Hf₅Se₄ in I4/m, tetragonal; PET-MAD-S 1.6 (machine-learned potential) (remark: without LO-TO splitting); highest-frequency Γ mode without LO–TO splitting: 206 cm^-1
KO₅RuSr₂ in Immm, orthorhombic; DFT (PBEsol) (remark: not the ground state; without LO-TO splitting); highest-frequency Γ mode without LO–TO splitting: 622 cm^-1
FeNi2 in I41/amd; MACE-MPA-0 (machine-learned potential) (remark: without LO-TO splitting); highest-frequency Γ mode without LO–TO splitting: 255 cm^-1
CuIn₃Sr in I4mm, tetragonal; DFT (PBEsol) (remark: without LO-TO splitting); highest-frequency Γ mode without LO–TO splitting: 191 cm^-1
GaLa₃Zn₂ in Cmmm, orthorhombic; DFT (PBEsol) (remark: without LO-TO splitting); highest-frequency Γ mode without LO–TO splitting: 149 cm^-1
AgCo₂Ru in P3m1, trigonal; SevenNet-0 (machine-learned potential) (remark: without LO-TO splitting); highest-frequency Γ mode without LO–TO splitting: 347 cm^-1
AuCa₄Zn in P4/mmm, tetragonal; MACE-MPA-0 (machine-learned potential) (remark: without LO-TO splitting); highest-frequency Γ mode without LO–TO splitting: 170 cm^-1
CoNbSi in P4/nmm, tetragonal; MACE-MPA-0 (machine-learned potential) (remark: without LO-TO splitting); highest-frequency Γ mode without LO–TO splitting: 352 cm^-1
As₂AuBa₂Cu in P6̄m2, hexagonal; DFT (PBEsol) (remark: without LO-TO splitting); highest-frequency Γ mode without LO–TO splitting: 174 cm^-1
Sc2Fe3Al in P63/mmc; r2SCAN meta-GGA (remark: doubtful; without LO-TO splitting); highest-frequency Γ mode without LO–TO splitting: 346 cm^-1
Mo₂Ni in I4/mcm, tetragonal; EAM (force field) (remark: without LO-TO splitting); highest-frequency Γ mode without LO–TO splitting: 342 cm^-1
Al₃Ca₃NiSi₂ in P6̄2m, hexagonal; DFT (PBEsol) (remark: without LO-TO splitting); highest-frequency Γ mode without LO–TO splitting: 327 cm^-1
AgPdSc₂ in Fm3̄m, cubic; AM05 (remark: without LO-TO splitting); highest-frequency Γ mode without LO–TO splitting: 234 cm^-1
Al₃V₅ in I4/mmm, tetragonal; PET-OMAD-S (machine-learned potential) (remark: without LO-TO splitting); highest-frequency Γ mode without LO–TO splitting: 399 cm^-1
Sc6SiS5 in C2/m; PET-OMAD-S (machine-learned potential) (remark: without LO-TO splitting); highest-frequency Γ mode without LO–TO splitting: 383 cm^-1
Sb₂SiTe₄ in R3̄m, rhombohedral; optPBE-vdW (remark: without LO-TO splitting); highest-frequency Γ mode without LO–TO splitting: 213 cm^-1
Hf₄Ru₅Y in P4/mmm, tetragonal; PET-OMAD-S (machine-learned potential) (remark: without LO-TO splitting); highest-frequency Γ mode without LO–TO splitting: 227 cm^-1
P₂Zn in Pna2₁, orthorhombic; PBEsol+D3(BJ) (remark: without LO-TO splitting); highest-frequency Γ mode without LO–TO splitting: 482 cm^-1
Au₅Ba₂Ga in I4mm, tetragonal; DFT (PBEsol) (remark: without LO-TO splitting); highest-frequency Γ mode without LO–TO splitting: 187 cm^-1
AsCrMnRu in F4̄3m, cubic; DFT (PBEsol) (remark: doubtful; without LO-TO splitting); highest-frequency Γ mode without LO–TO splitting: 248 cm^-1
LaInPo2 in Amm2; PET-MAD-S 1.6 (machine-learned potential) (remark: without LO-TO splitting); highest-frequency Γ mode without LO–TO splitting: 142 cm^-1
RhRuTiZn in F4̄3m, cubic; PET-OMat-S (machine-learned potential) (remark: without LO-TO splitting); highest-frequency Γ mode without LO–TO splitting: 209 cm^-1
WNi3 in P63/mmc; MACE-MPA-0 (machine-learned potential) (remark: without LO-TO splitting); highest-frequency Γ mode without LO–TO splitting: 230 cm^-1
ordered Ga₀.₂Al₀.₈N in I4̄, tetragonal; DFT (PBEsol) (remark: without LO-TO splitting); highest-frequency Γ mode without LO–TO splitting: 717 cm^-1